First-principles data

| Crystal | Space group | System | Theory | Energy of formation [eV/atom] | lab value |
|---|---|---|---|---|---|
| C2H3BF4LiN | P21/c | - | r²SCAN+rVV10 | -1.61 | - |
| Sr3Al2SnSi | Immm, No. 71 | random solid solution | r²SCAN | -0.54 | - |
| Fe2InO4 | P2/c, No. 13 | - | r²SCAN | -1.64 | - |
| Bi2Sb2Te3 | R-3m, No. 166 | random solid solution | r²SCAN+rVV10 | -0.14 | - |
| PdTe | R3m | - | r²SCAN | -0.37 | PdTe (kotulskite, P63/mmc): formation enthalpy -37.7 kJ/mol (298.15 K) |
| Nb5S2 | I4/mmm, No. 139 | - | r²SCAN+rVV10 | -0.68 | - |
| Cu0.75Ag0.25GaSe2 | I-42d | random alloy | r²SCAN | -0.56 | - |
| C10Cl8 | P21/c | - | r²SCAN+rVV10 | -0.05 | - |
| TaNbGaC | P63/mmc, No. 194 | random solid solution | r²SCAN | -0.59 | - |
| Sn3(P2O7)2 | P-1 | - | r²SCAN+rVV10 | -2.14 | - |
| MnSnS4 | P2/m, No. 10 | - | r²SCAN+rVV10 | -0.61 | - |
| Ba4PdN | C2/m | - | r²SCAN+rVV10 | -0.47 | - |